{"compound": "MoGeSi", "space_group": "Pmn2₁", "system": "tungsten incorporated on the molybdenum sublattice (next to 5 Ge and 4 Si), 25% W substitution", "method": "DFT (LDA)", "a [Å]": 3.364, "unit cell dimension b [Å]": 6.160, "cell length c [Å]": 8.412, "doped-site bond distance d_avg, averaged over the 9 nearest neighbours [Å]": 2.617, "ΔV_atom/V_atom [%]": 0.149}
{"compound": "GaAl₂AsSb₂(010) surface", "space_group": "Imm2", "system": "6.4 Å thick layer", "method": "rSCAN", "electron affinity [eV]": 4.86}
{"compound": "InScO₃(11-20) surface", "space_group": "P3m1", "system": "8.4 Å thick layer", "method": "DFT (r2SCAN)", "mean distance to the closest neighbouring atom [Å]": 2.046, "separation of the film's two opposite outermost atomic planes [Å]": 8.376, "separation of the closest pair of atoms [Å]": 1.886}
{"compound": "elpasolite Cs₂NaYF₆", "space_group": "Fm-3m", "system": "zirconium incorporated on the yttrium sublattice, 1 out of 4", "method": "DFT (PBEsol)", "net magnetic moment of the simulation cell (spin only) [μ_B]": 0.999, "largest atomic spin magnetic moment [μ_B]": 0.721}